Computed values

According to PBE, Fe5CdO8 (space group F-43m) (at 6 GPa) has a density of states within about 0.4 eV of the Fermi level of 0.575 states/eV per atom, a spin polarisation near the Fermi level of -34.35 % and a largest spin moment on one atom of 3.804 μB.

At the PBE+D3(BJ) level, WSSe (space group P-6m2) (at 4.5 GPa) shows a lattice constant a of 3.175 Å, a lattice constant c of 23.98 Å, a density of 9.359 g/cm³, a mean distance to the nearest neighbour of 2.447 Å, a shortest distance from Se to its first shell of neighbours of 2.509 Å and a longest distance from Se to its first shell of neighbours of 2.515 Å.

Experimentally, BiFeO3 (perovskite) has a saturation moment per atom of 0.01 μB (in a saturating field, 5 K, weak ferromagnetism of canted antiferromagnet, epitaxial film, SQUID magnetometry). At the LDA level, bismuth ferrite (space group R3c) ((10-10) plane strained biaxially by +2%, remaining dimensions unchanged) shows a net moment of 0.56 μB/atom.

At the MACE-MPA-0 (machine-learned potential) level, FeCr2Se4 (space group C2/m) ((010) in-plane biaxial strain of +3%) shows a volume of 20.0 Å³/atom.

At the PBE level, V2CrN3 (space group Immm) (remark: doubtful) shows a volume of 8.8 Å³/atom.

At the SevenNet-0 (machine-learned potential) level, Sn3Ge4C (space group P3m1) ((10-10) in-plane biaxial strain of -1.5%) shows a volume of 23.8 Å³/atom.

According to PBEsol, MnFe3Pt2Pd2 (space group Pmmm) has a net moment of 1.69 μB/atom.

At the RPBE level, Nb2S5 (space group I4/mmm) (remark: doubtful: it includes the strain energy of another functional's geometry) shows an energy of formation of -0.49 eV/atom.